Calculated properties

fluorine-terminated rutile SnO<sub>2</sub>(110) at 9.3 F nm⁻², reaction Sn* + 4 F* + 3 Si(CH3)3(OCH3)(g) → Sn vacancy + SnF(OCH3)3(g) + 3 SiF(CH3)3(g) at a top Sn atom (originally bonded to 5 O and 1 F), in-plane supercell area: 1.29 nm2; rev-vdW-DF2//r2SCAN+rVV10 (remark: r2SCAN+rVV10 missed its lab check on which materials etch; sensitive to the slab's thickness; the last uptake includes an O atom's return to its site); overall reaction energy per atom removed 3.91 eV
CuCl (110) surface, reaction Cu* + Cl* + HBr(g) → Cu vacancy + CuBr(g) + HCl(g) at a top Cu atom (originally bonded to 3 Cl), in-plane supercell area: 1.60 nm2; RPBE//r2SCAN+rVV10 (remark: r2SCAN+rVV10 missed its lab check on which materials etch; the whole slab distorted, so it may not be the real surface); overall reaction energy per atom removed 1.36 eV
fluorinated monoclinic ZrO2(-111), with 18.0 F per nm², reaction Zr* + 4 F* + PEt3(g) → Zr vacancy + ZrF4(PEt3)(g) at a top Zr atom (originally bonded to 6 F; already out on the surface, 6.4 Å from its lattice site), in a rebuilt form of the surface, 1.33 nm² cell; RPBE//r2SCAN+rVV10 (remark: not checked against measurements; the surface has many rebuilt forms, and lower ones may exist; the surface is metastable, as it has a lower form); overall reaction energy per atom removed 0.39 eV
periodic bulk crystal of AlF<sub>3</sub> (space group R-3c), etch reaction AlF3(s) + 2 CH3COOH(g) → AlF(CH3COO)2(g) + 2 HF(g); r2SCAN+rVV10; overall reaction energy per atom removed 2.98 eV
bulk PdCl2 (space group Pnnm), etch reaction PdCl2(s) + en(g) → PdCl2(en)(g) (en = ethylenediamine); RPBE//r2SCAN+rVV10 (remark: only r2SCAN+rVV10 has a lab check's verdict); overall reaction energy per atom removed -0.87 eV
fluorinated anatase TiO<sub>2</sub>(101) with an F coverage of 10.3 nm⁻², reaction Ti* + 4 F* + 3 HNMe2(g) → Ti vacancy + TiF(NMe2)3(g) + 3 HF(g) at a top Ti atom (originally bonded to 4 O and 2 F), in-plane supercell area: 1.16 nm2; r2SCAN+rVV10 (remark: this method missed its lab check on which materials etch); overall reaction energy per atom removed 6.46 eV
periodic bulk crystal of LiF (space group Fm-3m), etch reaction LiF(s) + Htfac(g) → Li(tfac)(g) + HF(g) (tfac = trifluoroacetylacetonate); RPBE//r2SCAN+rVV10 (remark: only r2SCAN+rVV10 has a lab check's verdict); overall reaction energy per atom removed 1.53 eV
β-ZrF<sub>4</sub> (-111) surface, reaction Zr* + 4 F* + 3 HNMe2(g) → Zr vacancy + ZrF(NMe2)3(g) + 3 HF(g) at a top Zr atom (originally bonded to 6 F), in-plane supercell area: 1.80 nm2; ωB97M-V//r2SCAN+rVV10 (remark: r2SCAN+rVV10 missed its lab check on which materials etch); overall reaction energy per atom removed 6.32 eV
periodic bulk crystal of InF<sub>3</sub> (space group R-3c), etch reaction InF3(s) + DME(g) → InF3(DME)(g) (DME = 1,2-dimethoxyethane); HSE06-D3(BJ)//r2SCAN+rVV10 (remark: only r2SCAN+rVV10 has a lab check's verdict); overall reaction energy per atom removed 1.77 eV
fluorinated α-Al2O3(0001), with 10.2 F per nm², reaction Al* + 3 F* + DME(g) → Al vacancy + AlF3(DME)(g) (DME = 1,2-dimethoxyethane) at a top Al atom (originally bonded to 3 F and 3 O), in a rebuilt form of the surface, 1.37 nm² cell; RPBE//r2SCAN+rVV10 (remark: not checked against measurements; the surface has many rebuilt forms, and lower ones may exist); overall reaction energy per atom removed 1.88 eV
bulk NiF2 (space group P42/mnm), etch reaction NiF2(s) + 2 H2(g) → NiH2(g) + 2 HF(g); rev-vdW-DF2//r2SCAN+rVV10 (remark: only r2SCAN+rVV10 has a lab check's verdict; another spin state is close in energy); overall reaction energy per atom removed 4.36 eV
ScF<sub>3</sub> (100) facet at its site of sixfold coordination, reaction Sc* + 3 F* + Si(CH3)3(OCH3)(g) → Sc vacancy + ScF2(OCH3)(g) + SiF(CH3)3(g) at a top Sc atom (originally bonded to 6 F), in-plane supercell area: 1.62 nm2; RPBE//r2SCAN+rVV10 (remark: r2SCAN+rVV10 missed its lab check on which materials etch; includes a rearrangement of the surface; the vacancy's form may be peculiar to r2SCAN+rVV10); overall reaction energy per atom removed 4.10 eV
periodic bulk crystal of ZnF<sub>2</sub> (space group P42/mnm), etch reaction ZnF2(s) + 2 CF3COOH(g) → Zn(CF3COO)2(g) + 2 HF(g); r2SCAN+rVV10; overall reaction energy per atom removed 2.37 eV
periodic bulk crystal of SnF<sub>4</sub> (space group I4/mmm), etch reaction SnF4(s) + 3 Hdmae(g) → SnF(dmae)3(g) + 3 HF(g) (dmae = 2-dimethylaminoethoxide); r2SCAN+rVV10; overall reaction energy per atom removed 1.32 eV
MnCl2(10-14), reaction Mn* + 2 Cl* + NMe3(g) → Mn vacancy + MnCl2(NMe3)(g) at a top Mn atom (originally bonded to 5 Cl), 1.58 nm² cell; rev-vdW-DF2//r2SCAN+rVV10 (remark: not checked against measurements); overall reaction energy per atom removed 1.23 eV
periodic bulk crystal of LaCl<sub>3</sub> (space group P63/m), etch reaction LaCl3(s) + dmpe(g) → LaCl3(dmpe)(g) (dmpe = 1,2-bis(dimethylphosphino)ethane); ωB97M-V//r2SCAN+rVV10 (remark: only r2SCAN+rVV10 has a lab check's verdict); overall reaction energy per atom removed 1.84 eV